bare Mo(110), band of the antisymmetric deformation of CH3 bonded to three Mo (the higher in wavenumber of 2 such; one mode per cell) at the reacting site after the step Pt(MeCp)Me3 → Pt(MeCp)Me2* + Me*, 1.1 nm² cell / DFT-PBEsol (remark: not checked against measurements; other bonds also changed, which the equation doesn't show; the product may have lower forms) / infrared intensity (per cell, field normal to the surface) 0.0 km/mol